Simulation summary

According to LAK + Landauer transport, C in bcc W (at the Σ3 (110) twist GB) (interstitial segregant, 2.35 atoms/nm² of boundary) (remark: the same calculation in r2SCAN missed its lab check on pure metals' clean boundaries; the functionals differ widely on the added resistance; may not be converged) has a specific resistance added to the clean boundary's of -0.55 fΩ m², a specific resistance of 1.51 fΩ m², a mean electron reflection probability of 51.4 % and a Landauer conductance per area of 0.3395 ×10¹⁵ S/m². According to PBEsol + Landauer transport, W at the Σ3(112)[11̄0] symmetric tilt GB in fcc Ir (substitutional at Ir site, 1.38 solute atoms/nm²) (remark: the same calculation in r2SCAN missed its lab check on pure metals' clean boundaries; the solute hardly binds there; the solute's site lies off the boundary plane; may not be converged) has a specific resistance added to the clean boundary's of 0.056 fΩ m², a specific resistance of 0.619 fΩ m², a mean electron reflection probability of 55.5 % and a Landauer conductance per area of 0.8965 ×10¹⁵ S/m².